## interstitial H near the interface of amorphous HfO2 on amorphous In3GaZn2O8, 6.3 Å into the amorphous In3GaZn2O8 from interface 1, bonded to 1 O at charge +1, bonded to 2 In at charge -1
HSE06 results
remark: one site in one model; shallow levels aren't counted
most stable charge state over the full EF range of the a-In₃GaZn₂O₈ bandgap: 1 e

## Ge on In's site with added H near the interface of amorphous Al2O3 on amorphous In3GaZn2O8, 2.3 Å into the amorphous In3GaZn2O8 from interface 1
HSE06 results
remark: one site in one model; shallow levels aren't counted
most stable charge state over the full EF range of the a-In₃GaZn₂O₈ bandgap: 2 e